Calculated properties

With GAM, we obtain for trigonal In4N2PSb [P3m1, no. 156] (biaxially strained by -3% in the (0001) plane, cell otherwise fixed) (remark: doubtful) a strain energy per atom of 18.16 meV/atom.

Calculations on trigonal SnHf2Se6 [P-3m1, no. 164] ((0001)-plane biaxial strain: +0.5%) with rVV10 yield a strain energy per atom of 0.505 meV/atom and a mean biaxial stress (tension positive) of 0.610 GPa.